[vdW-DF-cx] Ca2La4CoNi3 (Cm) (remark: doubtful: it includes the strain energy of another functional's geometry): excess enthalpy over a mechanical mixture of Cmmm CaLa2Ni2 and Cmmm CaLa2Co2 = -6.833 meV/atom